Computed values

r²SCAN on r²SCAN+rVV10 geometries predicts that the reaction Si-CH3 + H2 → Si-H + CH4 of one molecule with one Si-CH3 bond in hydrogenated amorphous silicon carbonitride (SiCN:H) with 39% H (modelled as Si36N22C28H54) (lowest found in a search over such bonds) (remark: the same calculation in r2SCAN+rVV10 missed its lab check on reaction energies; the glass is a bond-switching model) has an energy change on reaction (starting from the free gas and the empty glass, by-product lost to the gas phase, negative if energetically favoured) of -0.83 eV.